Computed values

a calculation of effective masses (r2SCAN on HSE06's structure, without spin-orbit coupling) gives cubic Ag3TaTe4 in P-43m, no. 215 an electron effective mass in the lightest direction of 1.18 m0, a largest principal value of the conduction-band effective mass tensor of 1.18 m0, a DOS effective mass of electrons mde of 2.47 m0, a splitting between the lowest and next conduction bands at the conduction band minimum of 0.43 eV, a minimum CB to CB+1 separation ΔE_min around the CBM of 0.24 eV and a mean hole effective mass mh* of 0.63 m0.

a calculation of effective masses (r2SCAN on HSE06's structure, without spin-orbit coupling) predicts that tetragonal NaMn2AuP2 in I4mm, no. 107 has an electron effective mass in the lightest direction of 0.65 m0, a largest principal value of the conduction-band effective mass tensor of 13.86 m0, a DOS effective mass of electrons mde of 2.40 m0, a splitting between the lowest and next conduction bands at the conduction band minimum of 1.13 eV, a minimum CB to CB+1 separation ΔE_min around the CBM of 0.32 eV and a mean hole effective mass mh* of 0.44 m0.

r²SCAN gives BaCd2As2 in P-3m1 an electron effective mass in the lightest direction of 0.10 m0, a largest principal value of the conduction-band effective mass tensor of 0.59 m0, a DOS effective mass of electrons mde of 0.22 m0, a splitting between the lowest and next conduction bands at the conduction band minimum of 0.03 eV, a minimum CB to CB+1 separation ΔE_min around the CBM of 0.01 eV and a mh* along the lightest direction of 0.10 m0.

a calculation of effective masses (r2SCAN on HSE06's structure, without spin-orbit coupling) gives tetragonal CsCuMgSe2 in I-4m2, no. 119 an electron effective mass in the lightest direction of 0.23 m0, a largest principal value of the conduction-band effective mass tensor of 0.24 m0, a DOS effective mass of electrons mde of 0.22 m0, a splitting between the lowest and next conduction bands at the conduction band minimum of 1.27 eV, a minimum CB to CB+1 separation ΔE_min around the CBM of 1.09 eV and a mean hole effective mass mh* of 1.54 m0.

r²SCAN predicts that orthorhombic LiBa2CuAs2 in Pmma, no. 51 has an electron effective mass in the lightest direction of 0.32 m0, a largest principal value of the conduction-band effective mass tensor of 0.71 m0, a DOS effective mass of electrons mde of 0.59 m0, a splitting between the lowest and next conduction bands at the conduction band minimum of 0.06 eV, a minimum CB to CB+1 separation ΔE_min around the CBM of 0.04 eV and a mh* along the lightest direction of 0.24 m0.

r2SCAN+rVV10 gives rhombohedral AgMgScI6 in R3, no. 146 an electron effective mass in the lightest direction of 1.47 m0, a DOS effective mass of electrons mde of 8.39 m0, a splitting between the lowest and next conduction bands at the conduction band minimum of 0.24 eV, a minimum CB to CB+1 separation ΔE_min around the CBM of 0.07 eV, a mh* along the lightest direction of 2.56 m0 and a highest hole effective mass in any crystal direction of 4.73 m0.

r2SCAN+rVV10 predicts that tetragonal RbScF4 in P4/mmm, no. 123 has an electron effective mass in the lightest direction of 1.14 m0, a DOS effective mass of electrons mde of 3.70 m0, a splitting between the lowest and next conduction bands at the conduction band minimum of 0.42 eV, a minimum CB to CB+1 separation ΔE_min around the CBM of 0.42 eV, a mh* along the lightest direction of 0.62 m0 and a DOS effective mass md* for holes of 8.84 m0.

r²SCAN gives rhombohedral MgTiN2 in R-3m, no. 166 an electron effective mass in the lightest direction of 0.45 m0, a largest principal value of the conduction-band effective mass tensor of 0.58 m0, a DOS effective mass of electrons mde of 1.30 m0, a splitting between the lowest and next conduction bands at the conduction band minimum of 2.46 eV, a minimum CB to CB+1 separation ΔE_min around the CBM of 2.33 eV and a mh* along the lightest direction of 0.35 m0.

r²SCAN gives Zr2I3Cl in Cm an electron effective mass in the lightest direction of 0.45 m0, a DOS effective mass of electrons mde of 4.86 m0, a splitting between the lowest and next conduction bands at the conduction band minimum of 0.95 eV, a minimum CB to CB+1 separation ΔE_min around the CBM of 0.66 eV, a mh* along the lightest direction of 1.01 m0 and a highest hole effective mass in any crystal direction of 1.75 m0.

PBE predicts that trigonal ZnGeTeO6 in P312, no. 149 has an electron effective mass in the lightest direction of 0.239 m0, a largest principal value of the conduction-band effective mass tensor of 0.275 m0, a DOS effective mass of electrons mde of 0.244 m0, a splitting between the lowest and next conduction bands at the conduction band minimum of 3.73 eV, a mh* along the lightest direction of 1.572 m0 and a highest hole effective mass in any crystal direction of 16.456 m0.

r2SCAN+rVV10 predicts that trigonal BiZnSeBr3 in P3m1, no. 156 has an electron effective mass in the lightest direction of 0.21 m0, a largest principal value of the conduction-band effective mass tensor of 0.69 m0, a DOS effective mass of electrons mde of 0.30 m0, a splitting between the lowest and next conduction bands at the conduction band minimum of 0.74 eV, a minimum CB to CB+1 separation ΔE_min around the CBM of 0.58 eV and a mh* along the lightest direction of 1.11 m0.

r²SCAN gives hexagonal AlRhO3 in P63/mmc, no. 194 an electron effective mass in the lightest direction of 1.34 m0, a largest principal value of the conduction-band effective mass tensor of 1.37 m0, a DOS effective mass of electrons mde of 4.13 m0, a splitting between the lowest and next conduction bands at the conduction band minimum of 0.40 eV, a minimum CB to CB+1 separation ΔE_min around the CBM of 0.16 eV and an absolute CBM offset between spin channels of 0.00 eV.